Simulation summary

According to RPBE//rev-vdW-DF2, the bond scission of adsorbed AlHF that gives AlH* and F* on ruthenium (0001) (remark: this method puts whole depositions too far uphill) has an energy of reaction with all species adsorbed separately of 2.03 eV.

According to r2SCAN+rVV10//rev-vdW-DF2, the reaction CH3C(CH)N* → CH2C(CH)N* + H* on Mo(111) (remark: not checked against measurements) has an energy of reaction with all species adsorbed separately of -0.01 eV.